First-principles data

formula, theory, remark, result
single Pt adatom on 1.5% biaxially tensile-strained Al(111), transition-state theory on PBEsol, "not checked against measurements; the adatom is metastable, as it's lower once it enters or rearranges the surface; the prefactor is assumed, and may be tenfold off; only a scale, as the barrier is under 3 kT", per-path rate constant for hopping in the lowest-barrier direction at 25 °C 1.1e+12 s⁻¹; per-path rate constant for hopping in the lowest-barrier direction at 100 °C 2e+12 s⁻¹; per-path rate constant for hopping in the lowest-barrier direction at 250 °C 4.1e+12 s⁻¹; per-path rate constant for hopping in the lowest-barrier direction at 400 °C 6.6e+12 s⁻¹
"adsorbed Al monomer on compressively strained Ru(0001) (1.5%, biaxial)", transition-state theory on PBEsol with r2SCAN+rVV10's prefactor, not checked against measurements, per-path rate constant for hopping in the lowest-barrier direction at 25 °C 9.3e+09 s⁻¹; per-path rate constant for hopping in the lowest-barrier direction at 100 °C 3.1e+10 s⁻¹; per-path rate constant for hopping in the lowest-barrier direction at 250 °C 1.2e+11 s⁻¹